{"formula": "Nb1 S2 Se2 W1", "sg": "P3m1", "case": "neutral W interstitial (W(i)), 48 atoms/cell", "xc": "HSE06 hybrid DFT", "density of states within about 0.4 eV of the Fermi level [states/eV per atom]": 0.346}